Computed values

According to PET-OMat-S (machine-learned potential), orthorhombic Nb$_{8}$Sn$_{3}$AuC$_{4}$ [Imm2, orthorhombic] has an E$_{form}$ of -0.47 eV/atom. According to MS0, Ag2InGaSeTe3 [P1] has an E$_{form}$ of -0.32 eV/atom. At the r2SCAN+D3(BJ) level, rhombohedral Cu$_{6}$Zn [R$\bar{3}$, rhombohedral] shows an E$_{form}$ of -0.04 eV/atom. At the GGA-PBEsol level, monoclinic Ir$_{2}$Cu$_{2}$S$_{3}$O$_{3}$ [Cm, monoclinic] shows an E$_{form}$ of -0.41 eV/atom. At the PET-OMat-S (machine-learned potential) level, PrFeSi [P4/nmm] (remark: doubtful: it relaxed to a cell whose proportions differ from the given one's by over 8%) shows an E$_{form}$ of -0.56 eV/atom. According to SevenNet-0 (machine-learned potential), triclinic Sc$_{10}$CoNi [P$\bar{1}$, triclinic] has an E$_{form}$ of -0.19 eV/atom. According to r2SCAN meta-GGA, hexagonal SrRu$_{2}$O$_{6}$ [P6$_{3}$/mcm, hexagonal] has an E$_{form}$ of -1.57 eV/atom. At the PET-OMat-S (machine-learned potential) level, tetragonal Rh$_{3}$In [I4/mmm, tetragonal] shows an E$_{form}$ of -0.15 eV/atom. According to HSE06 hybrid DFT, monoclinic CaGe$_{3}$S$_{4}$ [Pm, monoclinic] (remark: doubtful: it includes the strain energy of another functional's geometry) has an E$_{form}$ of -0.69 eV/atom. At the r2SCAN meta-GGA level, monoclinic SnPb$_{2}$Cd$_{2}$S$_{5}$ [Cm, monoclinic] shows an E$_{form}$ of -0.62 eV/atom. At the HSE06 hybrid DFT level, monoclinic Pt$_{6}$Zn$_{2}$PbSb$_{3}$ [Pm, monoclinic] shows an E$_{form}$ of -0.53 eV/atom. At the r2SCAN meta-GGA level, monoclinic Hf$_{4}$S [P2/c, monoclinic] shows an E$_{form}$ of -0.63 eV/atom.